| Formula | Symmetry | System | Functional | Remark | Result |
|---|---|---|---|---|---|
| orthorhombic zinc orthotitanate | Imma, #74 | fluorine at an interstitial site | the study of a defect (r2SCAN, against HSE06's band edges) | - | defect's formation energy in mid-gap, under the growth that favours it 1.98 eV; interstitial's formation energy in mid-gap, from its element -0.82 eV |
| hexagonal Ho3GeSi4 | P-62c, #190 | neutral vacant silicon site | DFT-r2SCAN | 4f moments left out | change of the net moment by a vacancy 0.00 μB |